{"compound": "IrF2* + H* -> IrF* + HF* on Ir (111)", "method": "rev-vdW-DF2", "breaking Ir-F bond distance at the TS [Å]": 2.10, "F-H separation at the saddle point for the nascent bond [Å]": 1.42, "modulus of the imaginary harmonic frequency of the transition structure on a rigid slab [cm-1]": 491, "q_ads(TS), net Bader charge [e]": -0.15, "ZPE(TS) − ZPE(reactant state) [eV]": -0.06}